r²SCAN run on Ru in P63/mmc, cleavage through a sheet of interstitial H in the (0001) plane, 31.58 H per nm² or 2 per primitive cell of the plane, neutral cell, cut between atomic planes 2.13 Å apart (remark: not checked against measurements) finished: change in the rigid work of separation per H atom (from the pure crystal's) = -0.43 eV, peak traction (in rigid separation) = 30.3 GPa, relative change in the peak traction (from the pure crystal's) = -21.6 %
PBEsol on rescaled r2SCAN geometries run on cubic silicon in Fd-3m, No. 227, cleavage fracture along a (111) sheet of H_i defects, 1 H per 2 primitive in-plane unit cells (planar density 3.9 × 10¹⁴ cm⁻²), electrically neutral cell, fracture plane between layers initially 2.36 Å apart (remark: not checked against measurements; may be of another magnetic state) finished: change in the rigid work of separation per H atom (from the pure crystal's) = -2.23 eV, peak traction (in rigid separation, estimated at r2SCAN's peak opening) = 13.6 GPa, relative change in the peak traction (from the pure crystal's, estimated at r2SCAN's peak opening) = -36.5 %